Simulation summary

AgAl3As2Se2 (P-4m2) by PBEsol, with HSE06's band energies → weighted mobility of holes 45 cm² V⁻¹ s⁻¹, in-plane hole mobility (ab plane of a tetragonal, trigonal or hexagonal crystal) 63 cm² V⁻¹ s⁻¹
Zn2SnSiP4 (I-4) by PBEsol, with HSE06's band energies → weighted mobility of holes 120 cm² V⁻¹ s⁻¹, in-plane hole mobility (ab plane of a tetragonal, trigonal or hexagonal crystal) 230 cm² V⁻¹ s⁻¹